Calculated properties

Crystal  Symmetry  Case  Theory  Remark  Result
reaction Si2H6* → SiH3SiH2* + H* on Si-terminated PtSi(011) (axes b < a < c) precovered with 5.1 F per nm²  -  1.58 nm² cell  r²SCAN+rVV10//rev-vdW-DF2  the same calculation in rev-vdW-DF2 missed its lab check on clean surfaces' barriers; any barrier to entering the layer is left out  energy of the transition state relative to the gas-phase reactant -0.10 eV
AlN:Te (P6₃mc) with [Te] = 6.7×10²⁰ cm⁻³ (1.39% of N sites)  -  periodic array of neutral dopants, at the undoped r2SCAN lattice, site symmetry m, no spin-orbit coupling  DFT-r2SCAN  not checked against measurements; the valence band edge is ill-defined  shift on doping of the lowest level into which the valence band edge splits (minority spin) -0.106 eV; spectral weight of the lowest level into which the valence band edge splits (minority spin) 78 %; shift on doping of the second-lowest level into which the valence band edge splits (minority spin) 0.524 eV; spectral weight of the second-lowest level into which the valence band edge splits (minority spin) 17 %
amorphous In-Zn mixed oxide with a molar In-to-Zn ratio of 1:1  -  O atom (bonded to 1 In and 3 Zn; 3.71 Å from the defect) at an O vacancy (charge 0; the missing O was bonded to 1 In and 2 Zn; nearest metals Zn at 1.7 Å, In at 1.8 Å, Zn at 2.3 Å, Zn at 3.4 Å and Zn at 3.5 Å)  HSE06 on r²SCAN geometries  such values missed their lab check; a learned potential made the glass; the structure isn't a minimum in HSE06  quadrupole coupling C_Q of ¹⁷O 3.37 MHz
C2H4 on the Al-terminated (100) surface of NiAl  -  -  optB88-vdW//rev-vdW-DF2  the same calculation in rev-vdW-DF2 missed its lab check on binding energies  harmonic free energy of adsorption at 10 Pa (200 °C) -0.66 eV; harmonic free energy of adsorption at 10 Pa (300 °C) -0.42 eV; harmonic free energy of adsorption at 10 Pa (400 °C) -0.18 eV
Si_P-doped InAlP2 (P-4m2) at 3.12% site fraction, 6.8×10²⁰ Si/cm³  -  ordered alloy, periodic array of neutral dopants, at the undoped r2SCAN lattice, no spin-orbit coupling  TASK on r²SCAN geometries  not checked against measurements; its carriers are neither clearly free nor bound; the valence band edge is ill-defined  shift on doping of the lowest level into which the valence band edge splits (minority spin) -0.262 eV; spectral weight of the lowest level into which the valence band edge splits (minority spin) 23 %; shift on doping of the second-lowest level into which the valence band edge splits (minority spin) 0.123 eV; spectral weight of the second-lowest level into which the valence band edge splits (minority spin) 46 %; shift on doping of the third-lowest level into which the valence band edge splits (minority spin) 0.488 eV; spectral weight of the third-lowest level into which the valence band edge splits (minority spin) 26 %
bulk LaCl3  P63/m  etch reaction LaCl3(s) + 2 Hacnac(g) → LaCl(acnac)2(g) + 2 HCl(g) (acnac = 4-iminopent-2-en-2-olate)  r²SCAN+rVV10  -  overall reaction energy per atom removed 3.42 eV
amorphous HfO2 with 6.7 OH per nm²  -  surface Hf atom (bonded to 6 O, and to O of the adsorbate; 3.0 Å below the adsorbate-free surface's top heavy atom) beside intact adsorbed SO2, coverage 0.84 per nm²  r²SCAN on r²SCAN+rVV10 geometries  one small patch, and a learned potential made the glass  Bader charge of Hf (ground state) 2.64 e; Bader charge of Hf (with the core hole, counting its charge) 2.77 e
interstitially incorporated Mg in amorphous Ti35Al15N50  -  relaxed from the largest voids, mean over sites  PBEsol on r²SCAN geometries  the same calculation in r2SCAN missed its lab check; a learned potential made the glass; an estimate, as the glass settled further at some sites; single hops understate the barrier to diffusion  solution energy at the easiest hop's saddle (against bulk Mg) 1.23 eV
In(OH)2(H2O)-PH2 + HO2⁻ reaction in aqueous solution (In–P bond oxidation, InP cluster model)  -  3 further explicit waters, etchant at 1 mol/L, multistep oxidation  PBE0-D3(BJ)/SMD//B3LYP-D4  this method missed its lab check; includes the metal's uptake of water; the metal may hold too few waters  Gibbs energy of the third transition state relative to the separated reactants (In-P breaks and H transfer, 25 °C) -304.6 kJ/mol
AlN:Y (P63mc, [Y] = 1.3×10²¹ cm⁻³, 2.78% of Al sites)  -  periodic array of neutral dopants, at the undoped r2SCAN lattice, no spin-orbit coupling  HSE06 on r²SCAN geometries  not checked against measurements  mean energy of the second-lowest Y d level in the conduction band (above the valence band edge) 6.89 eV; bottom of the second-lowest Y d level in the conduction band (above the valence band edge) 6.89 eV; top of the second-lowest Y d level in the conduction band (above the valence band edge) 6.89 eV; filling of the second-lowest Y d level in the conduction band 0.0 %; share on Y of the second-lowest Y d level in the conduction band 48 %
the second transition state in the aqueous cleavage of the Si-O bond of Si(OH)3-OSi(CH3)3 (a cluster model of a silylated oxide or low-k film) by OH⁻  -  3 further explicit waters, etchant at 1 mol/L, associative path; at this point: Si-O breaks  ωB97M-V/SMD//B3LYP-D4  -  Si-O Wiberg bond order (bond to the leaving group) 0.25; intrinsic atomic orbital charge on the central Si 1.88 e; intrinsic atomic orbital charge on the leaving O -1.01 e
amorphous In-Zn mixed oxide with a molar In-to-Zn ratio of 2:1  -  O atom (neighbours Zn at 1.86 Å (which has 4 O), In at 2.09 Å (5 O), In at 2.09 Å (6 O)), defect-free, quenched sample 6, 1 eV broadening, energy scale calibrated to ZnO's measured peak  r²SCAN with half a core hole  such values missed their lab check; a learned potential made the glass  onset of the O K-edge absorption (where the cross-section reaches 0.25 Mb) 531.08 eV; centroid of the O K-edge absorption (over 528 to 548 eV) 538.63 eV; peak energy of the O K-edge absorption (1st of 3 peaks) 534.3 eV; peak energy of the O K-edge absorption (2nd of 3 peaks) 539.8 eV; peak energy of the O K-edge absorption (3rd of 3 peaks) 544.0 eV